compound; case; functional; remark; dissociation energy at 0 K [eV]
the gas-phase dissociation Cu(CNMe)⁺ → Cu⁺ + CNMe; CNMe: methyl isocyanide; ωB97M-V//ωB97X-D3(BJ); not checked against measurements; 3.01
dissociation of MoOCl(NH2)⁺ into MoOCl and NH2⁺ in the gas phase; -; ωB97M-V//ωB97X-D3(BJ); not checked against measurements; 6.67
gas-phase dissociation tBuCl⁻ (in loosely held pieces) → CH3CCl(CH2)CH3 + H⁻; parent molecule: tert-butyl chloride; ωB97M-V//ωB97X-D3(BJ); not checked against measurements; 3.84
gas-phase dissociation WOCl4(AsH3)⁺ (in loosely held pieces) → WOCl3(AsH3) + Cl⁺; -; ωB97M-V//ωB97X-D3(BJ); "not checked against measurements; DFT may falsely share the charge between the ion's pieces"; 6.16
gas-phase O-loss channel [NiO(OH)]⁺ → [Ni(OH)]⁺ + O; -; ωB97M-V//ωB97X-D3(BJ); "not checked against measurements; a ground state's spin is unsure"; 1.39
dissociation of Ge(NH2)⁺ into Ge and NH2⁺ in the gas phase; -; ωB97M-V//ωB97X-D3(BJ); "not checked against measurements; an atom's spin-orbit lowering may be too small"; 7.98
BCl(NH3)⁺ → BCl⁺ + NH3 (gas phase); -; ωB97M-V//ωB97X-D3(BJ); not checked against measurements; 3.51
anion dissociation (MoOBr3⁻ → MoOBr2 + Br⁻, gas phase); -; ωB97M-V//ωB97X-D3(BJ); not checked against measurements; 2.69
gas-phase dissociation ScMe3⁻ → ScMe2 + CH3⁻; -; ωB97M-V//ωB97X-D3(BJ); not checked against measurements; 3.41
gas-phase dissociation C4F10⁻ (much stretched) → C2F5⁻ + C2F5; parent molecule: decafluorobutane; ωB97M-V//ωB97X-D3(BJ); not checked against measurements; 1.86
formation of the F⁺ fragment ion from gaseous CrOF2⁺ by neutral loss of CrOF; -; ωB97M-V//ωB97X-D3(BJ); not checked against measurements; 10.95
gas-phase reaction Si(O)H2⁻ → SiH2⁻ + O; -; ωB97M-V//ωB97X-D3(BJ); not checked against measurements; 5.95
gas-phase dissociation OiPr⁻ → iPr⁻ + O; parent molecule: isopropoxyl radical; ωB97M-V//ωB97X-D3(BJ); not checked against measurements; 5.98
gas-phase Cl-loss channel [ZrCl3Br]⁺ → [ZrCl2Br]⁺ + Cl; -; ωB97M-V//ωB97X-D3(BJ); not checked against measurements; 1.91
gas-phase dissociation IrMe3⁺ → IrMe2⁺ + CH3; -; ωB97M-V//ωB97X-D3(BJ); "not checked against measurements; includes a large, rough spin-orbit shift"; 2.99
gas-phase dissociation Si(OtBu)2⁺ → Si(OtBu) + OtBu⁺ (rearranged); -; ωB97M-V//ωB97X-D3(BJ); not checked against measurements; 2.73
the gas-phase dissociation TaOCl2⁺ → TaCl2⁺ + O; -; ωB97M-V//ωB97X-D3(BJ); not checked against measurements; 7.03
the gas-phase dissociation GaCl2(OCH2CF3)⁻ → GaCl2 + OCH2CF3⁻; -; ωB97M-V//ωB97X-D3(BJ); not checked against measurements; 3.16
gas-phase dissociation WO2(OEt)2⁺ → WO2(OEt)⁺ + OEt; -; ωB97M-V//ωB97X-D3(BJ); "not checked against measurements; a structure keeps a stray imaginary mode"; 3.42
formation of the Cl⁺ fragment ion from gaseous WF3Cl2⁺ by neutral loss of WF3Cl; -; ωB97M-V//ωB97X-D3(BJ); "not checked against measurements; a ground state's spin is unsure"; 7.38
gas-phase dissociation SeMe(iPr)⁻ (in loosely held pieces) → SeMe + iPr⁻; -; ωB97M-V//ωB97X-D3(BJ); "not checked against measurements; the ion is at best metastable"; 2.19
formation of the H⁺ fragment ion from gaseous GeH2(NH3)⁺ by neutral loss of GeH(NH3); -; ωB97M-V//ωB97X-D3(BJ); not checked against measurements; 9.11
gas-phase reaction WOF2⁻ → WOF⁻ + F; -; ωB97M-V//ωB97X-D3(BJ); "not checked against measurements; a ground state's spin is unsure"; 5.79
formation of the Br⁺ fragment ion from gaseous SnClBr⁺ by neutral loss of SnCl; -; ωB97M-V//ωB97X-D3(BJ); not checked against measurements; 5.29
gas-phase dissociation Zn(CH2tBu)Cl⁻ → Zn(CH2tBu) + Cl⁻; -; ωB97M-V//ωB97X-D3(BJ); not checked against measurements; 1.36
gas-phase dissociation TaCl(OMe)⁻ → Ta(OMe) + Cl⁻; -; ωB97M-V//ωB97X-D3(BJ); "not checked against measurements; a ground state's spin is unsure"; 2.67
the gas-phase dissociation TaF5(thf)⁺ (in loosely held pieces) → TaF5 + THF⁺; thf: tetrahydrofuran; ωB97M-V//ωB97X-D3(BJ); not checked against measurements; 0.32
the gas-phase dissociation LaBr2(NH2)⁻ → LaBr(NH2) + Br⁻; -; ωB97M-V//ωB97X-D3(BJ); not checked against measurements; 2.52
gas-phase dissociation TaO(OMe)⁺ → TaO + OCH3⁺ (rearranged); -; ωB97M-V//ωB97X-D3(BJ); not checked against measurements; 4.36
the gas-phase dissociation GaOBr⁻ → GaBr⁻ + O; -; ωB97M-V//ωB97X-D3(BJ); not checked against measurements; 4.53
gas-phase dissociation In(iPr)3⁻ → In(iPr)2 + iPr⁻; -; ωB97M-V//ωB97X-D3(BJ); not checked against measurements; 3.04
dissociation of InH2(OH)⁺ into InH2 and OH⁺ in the gas phase; -; ωB97M-V//ωB97X-D3(BJ); not checked against measurements; 7.14